Computed values

compound & symmetry & theory & real part of the refractive index at 589 nm with the electric field perpendicular to c & refractive index for 589 nm light polarised parallel to the c-axis \\
\hline
Ba2HfSe2S2 & I4/mmm & r²SCAN+rVV10 shifted to the HSE06 gap & 2.87 & 2.89 \\